Computed values

Fe₆PtGe (space group P4/mmm) by PBE => density of states within about 0.2 eV of the Fermi energy 0.778 states/eV per atom, degree of spin polarisation around EF -32.31 %, maximum local spin moment 2.617 Bohr magnetons
Ni₆Ge₂P (space group P6̄2m), +1% (0001) biaxial strain by LDA => density of states within about 0.2 eV of the Fermi energy 0.215 states/eV per atom, energy difference ΔE with respect to the unstrained lattice 1.094 meV per atom, average in-plane normal stress (+ tensile, − compressive) 1.252 GPa
CoAl (cobalt monoaluminide) (space group R3̄m) by r²SCAN => density of states within about 0.2 eV of the Fermi energy 0.778 states/eV per atom, mean Fermi speed 3.240 10⁵ m/s, degree of spin polarisation around EF -63.44 %, maximum local spin moment 1.165 Bohr magnetons
HfTi₃Al₂C₂ (space group P3m1) by r2SCAN+rVV10 => density of states within about 0.2 eV of the Fermi energy 0.329 states/eV per atom